Calculated properties

compound & space group & functional & result \\
\hline
Ag₂BaSiS₄ & I222, orthorhombic & r2SCAN+rVV10 & crystal density 4.67 g/cm3; formation energy with respect to competing phases -25 meV/atom; atomization energy per atom 4.28 eV/atom \\
Rh₅ZrY₄ & P4/mmm, tetragonal & DFT (r2SCAN) & crystal density 8.18 g/cm3; formation energy with respect to competing phases 7 meV/atom; atomization energy per atom 5.80 eV/atom; DOS at the Fermi level 0.51 per eV per atom \\
BiGa₂Sb & I4̄2d, tetragonal & HSE06+D3 & crystal density 6.74 g/cm3; formation energy with respect to competing phases 20 meV/atom \\
SnGe₄O₉ & C2, monoclinic & DFT (r2SCAN) & crystal density 5.13 g/cm3; formation energy with respect to competing phases 73 meV/atom; atomization energy per atom 4.86 eV/atom \\